Computed values

crystal  case  theory  remark  result
Si(110):F (1 F per top Si)  etch step F2(g) → F (on a further Si) + F (on the site's neighbour Si), with the surface's Si-Si parted (the first reaction of F2 near the Si-Si chain bond of (*Si)(*SiF)2SiF), cell area 1.25 nm²  transition-state theory on r2SCAN+rVV10  this method missed its lab check on barriers; a lower path may exist; another bond may react more easily  log10 of the elementary-step rate per free surface site in s⁻¹ from the gas at p = 1 Torr and T = 25 °C 3.4; log10 of the elementary-step rate per free surface site in s⁻¹ from the gas at p = 1 Torr and T = 250 °C 3.5; log10 of the elementary-step rate per free surface site in s⁻¹ from the gas at p = 1 Torr and T = 600 °C 3.8; log₁₀ of the surface reaction rate constant k (s⁻¹) from the adsorbed state at 25 °C 10.2; log₁₀ of the surface reaction rate constant k (s⁻¹) from the adsorbed state at 250 °C 11.1
α-cristobalite SiO2(101) with 4.9 single silanols per nm²  reaction O-Sn(NMe2)3* + H2S → O-Sn(NMe2)2(SH)* + HNMe2 (co-reactant's ligand exchange; following O-H* + Sn(NMe2)4 → O-Sn(NMe2)3* + HNMe2; the grafted Sn is bonded to one O of the surface), 1.63 nm² cell  transition-state theory on r2SCAN+rVV10  this method missed its lab check on barriers  common logarithm of the reaction rate in s⁻¹ per open site under 1 Torr of reactant gas at 100 °C 5.0; common logarithm of the reaction rate in s⁻¹ per open site under 1 Torr of reactant gas at 200 °C 4.2; common logarithm of the reaction rate in s⁻¹ per open site under 1 Torr of reactant gas at 300 °C 3.7; common logarithm of the reaction rate in s⁻¹ per open site under 1 Torr of reactant gas at 400 °C 3.4; base-10 logarithm of the rate constant (in s⁻¹) for surmounting the barrier from an intermediate at 100 °C 9.3; base-10 logarithm of the rate constant (in s⁻¹) for surmounting the barrier from an intermediate at 200 °C 10.0
(0001) LaF3 surface  ligand transfer F* + GaCl3 → Cl* + GaFCl2, which hands Cl to a top La atom (originally bonded to 9 F), 1.33 nm² supercell  transition-state theory on rev-vdW-DF2//r2SCAN+rVV10  r2SCAN+rVV10 missed its lab check on barriers; a higher saddle may lie on the way; a lower path may exist; the products lie above the transition state  log10 of the gas-surface reaction rate per open site in s⁻¹ at 1 Torr and 350 °C, gas phase as the initial state 2.2; log10 k (k in s⁻¹) at 150 °C, starting from the adsorbed state -1.0; log10 k (k in s⁻¹) at 250 °C, starting from the adsorbed state 1.5; log10 k (k in s⁻¹) at 350 °C, starting from the adsorbed state 3.2
bare GaAs (001) slab with a c(4×4)β surface reconstruction  reaction GeH4(g) → GeH3* + H* (dissociative adsorption) at the two atoms of one dimer (bare As and bare As), central dimer of the block, 1.28 nm² surface cell  transition-state theory on r2SCAN+rVV10  this method missed its lab check on barriers  common logarithm of the barrier-crossing frequency per free site, in s⁻¹, from the gas at 1 Torr and 400 °C -7.5; common logarithm of the barrier-crossing frequency per free site, in s⁻¹, from the gas at 1 Torr and 550 °C -5.5; common logarithm of the barrier-crossing frequency per free site, in s⁻¹, from the gas at 1 Torr and 700 °C -4.1; log10 k (s⁻¹) for barrier crossing from the adsorbed state, 400 °C 0.0; log10 k (s⁻¹) for barrier crossing from the adsorbed state, 550 °C 2.2
Si0.5Ge0.5(100)-(2×1), with one F on each dimer atom  etch step (*Ge)(*Si)GeF2 + HF(g) → (*Si)GeF3 + *GeH (HF breaking the Ge-Ge back bond; once the site has reacted with 1 F2), at the Ge that starts bonded to F at 1.72, F at 1.78, Si at 2.40 and Ge at 2.43 Å, whose 2.43 Å bond breaks, 1.22 nm² cell  transition-state theory on r2SCAN+rVV10  this method missed its lab check on barriers; one random arrangement of the alloy  log10 of the elementary-step rate per free surface site in s⁻¹ from the gas at p = 1 Torr and T = 25 °C -19.4; log10 of the elementary-step rate per free surface site in s⁻¹ from the gas at p = 1 Torr and T = 250 °C -9.9; log10 of the elementary-step rate per free surface site in s⁻¹ from the gas at p = 1 Torr and T = 600 °C -4.8; log₁₀ of the surface reaction rate constant k (s⁻¹) from the adsorbed state at 25 °C -18.4; log₁₀ of the surface reaction rate constant k (s⁻¹) from the adsorbed state at 250 °C -5.2; log₁₀ of the surface reaction rate constant k (s⁻¹) from the adsorbed state at 600 °C 1.9
clean bixbyite Y2O3(111) surface  etch step CH2F2(g) → CH2F (on 1 O and 1 Y) + F (on 3 Y) (CH2F2 breaking its C-F bond), cell area 1.94 nm²  transition-state theory on rev-vdW-DF2//r2SCAN+rVV10  not checked against measurements  log10 of the elementary-step rate per free surface site in s⁻¹ from the gas at p = 1 Torr and T = 250 °C -4.0; log10 of the elementary-step rate per free surface site in s⁻¹ from the gas at p = 1 Torr and T = 600 °C -1.2; log₁₀ of the surface reaction rate constant k (s⁻¹) from the adsorbed state at 25 °C -9.5; log₁₀ of the surface reaction rate constant k (s⁻¹) from the adsorbed state at 250 °C 0.2; log₁₀ of the surface reaction rate constant k (s⁻¹) from the adsorbed state at 600 °C 5.5
clean m-WO3(001)  etch step CF4(g) → CF3 (on 1 O) + F (on 1 W) (CF4 breaking its C-F bond), 1.08 nm² supercell  transition-state theory on rev-vdW-DF2//r2SCAN+rVV10  not checked against measurements; a lower path may exist  log10 of the gas-surface reaction rate per open site in s⁻¹ at 1 Torr and 25 °C, gas phase as the initial state -37.1; log10 of the gas-surface reaction rate per open site in s⁻¹ at 1 Torr and 250 °C, gas phase as the initial state -20.4; log10 of the gas-surface reaction rate per open site in s⁻¹ at 1 Torr and 600 °C, gas phase as the initial state -11.3; log10 k (k in s⁻¹) at 25 °C, starting from the adsorbed state -30.1; log10 k (k in s⁻¹) at 250 °C, starting from the adsorbed state -12.1
unpassivated clean InN(11-20) surface  reaction GeH4(g) → GeH3* + H* (dissociative adsorption; GeH3 goes to the N atom and H to the In atom) at two bonded surface atoms (bare In and bare N), 1.40 nm² supercell  transition-state theory on r2SCAN+rVV10  this method missed its lab check on barriers  common logarithm of the barrier-crossing frequency per free site, in s⁻¹, from the gas at 1 Torr and 400 °C 1.7; common logarithm of the barrier-crossing frequency per free site, in s⁻¹, from the gas at 1 Torr and 550 °C 1.9; common logarithm of the barrier-crossing frequency per free site, in s⁻¹, from the gas at 1 Torr and 700 °C 2.1; log10 k (s⁻¹) for barrier crossing from the adsorbed state, 400 °C 7.9; log10 k (s⁻¹) for barrier crossing from the adsorbed state, 550 °C 8.6; log10 k (s⁻¹) for barrier crossing from the adsorbed state, 700 °C 9.1
(01-12) InF3 surface  ligand transfer F* + SiCl4 → Cl* + SiFCl3, which hands Cl to a top In atom (originally bonded to 6 F; already with 2 Cl in place of as many F), 1.17 nm² supercell  transition-state theory on rev-vdW-DF2//r2SCAN+rVV10  r2SCAN+rVV10 missed its lab check on barriers; a higher saddle may lie on the way; the saddle covers only a later part of the step  log10 of the gas-surface reaction rate per open site in s⁻¹ at 1 Torr and 150 °C, gas phase as the initial state -11.4; log10 of the gas-surface reaction rate per open site in s⁻¹ at 1 Torr and 250 °C, gas phase as the initial state -9.0; log10 of the gas-surface reaction rate per open site in s⁻¹ at 1 Torr and 350 °C, gas phase as the initial state -7.3; log10 k (k in s⁻¹) at 150 °C, starting from the adsorbed state -2.9; log10 k (k in s⁻¹) at 250 °C, starting from the adsorbed state 0.1; log10 k (k in s⁻¹) at 350 °C, starting from the adsorbed state 2.1
4H-SiC(11-20) with hydrogen surface termination  reaction NH3(g) + H* → NH2* + H2(g) (exchange with a surface group; the two bonds swap partners) at a surface Si atom, cell area 1.07 nm²  transition-state theory on HSE06-D3(BJ)//r2SCAN+rVV10 with a CCSD(T) cluster correction  not checked against measurements  common logarithm of the reaction rate in s⁻¹ per open site under 1 Torr of reactant gas at 1100 °C -5.2; common logarithm of the reaction rate in s⁻¹ per open site under 1 Torr of reactant gas at 1350 °C -3.9; common logarithm of the reaction rate in s⁻¹ per open site under 1 Torr of reactant gas at 1600 °C -2.8
fluorinated α-Al2O3(0001) with 10.2 F/nm²  ligand transfer F* + SiCl3(CH3) → Cl* + SiFCl2(CH3), which hands Cl to a top Al atom (originally bonded to 2 O and 2 F), 1.37 nm² supercell  transition-state theory on ωB97M-V//r2SCAN+rVV10  r2SCAN+rVV10 missed its lab check on barriers; the barrier may be largely the molecule's release from another site; the starting site has a lower form  log10 of the gas-surface reaction rate per open site in s⁻¹ at 1 Torr and 150 °C, gas phase as the initial state -0.8; log10 of the gas-surface reaction rate per open site in s⁻¹ at 1 Torr and 250 °C, gas phase as the initial state -0.5; log10 of the gas-surface reaction rate per open site in s⁻¹ at 1 Torr and 350 °C, gas phase as the initial state -0.3; log10 k (k in s⁻¹) at 150 °C, starting from the adsorbed state 5.2; log10 k (k in s⁻¹) at 250 °C, starting from the adsorbed state 6.5; log10 k (k in s⁻¹) at 350 °C, starting from the adsorbed state 7.4
hydrogen-terminated Ge(111) surface  reaction SnCl2(g) + H* → SnHCl2* (insertion in a surface bond) at a surface Ge atom, 1.25 nm² supercell  transition-state theory on HSE06-D3(BJ)//r2SCAN+rVV10 with a CCSD(T) cluster correction  not checked against measurements  common logarithm of the barrier-crossing frequency per free site, in s⁻¹, from the gas at 1 Torr and 300 °C -6.6; common logarithm of the barrier-crossing frequency per free site, in s⁻¹, from the gas at 1 Torr and 400 °C -5.4; common logarithm of the barrier-crossing frequency per free site, in s⁻¹, from the gas at 1 Torr and 500 °C -4.5; log10 k (s⁻¹) for barrier crossing from the adsorbed state, 300 °C -0.1; log10 k (s⁻¹) for barrier crossing from the adsorbed state, 400 °C 1.8; log10 k (s⁻¹) for barrier crossing from the adsorbed state, 500 °C 3.1